Simulation summary

[Vashishta (force field)] wurtzite InP [P63mc], under biaxial strain of -1% in the (0001) plane: E_strain = 1.911 meV/atom, ⟨σ_∥⟩ (tension positive) = -1.204 GPa
[rev-vdW-DF2] ordered W0.5Mo0.5O3 [P21/m], under biaxial strain of +1% in the (001) plane: maximum distance from O to its first-shell neighbors = 2.077 angstrom, ε_zz (z normal to the (001) plane) = -1.501 %
[PBE+D3(BJ)] HfSn3S8 [C2/m], +0.5% biaxial strain in the (100) plane: theoretical min. direct gap = 0.856 eV
[WC] FePtNi2 [Pmmm]: DOS within ~0.2 eV of E_F = 1.039 states/eV per atom, Fermi velocity averaged over the Fermi surface = 2.651 10⁵ m/s, electron spin polarization in an energy window around E_F = -61.35 %, largest atomic spin magnetic moment = 2.913 μB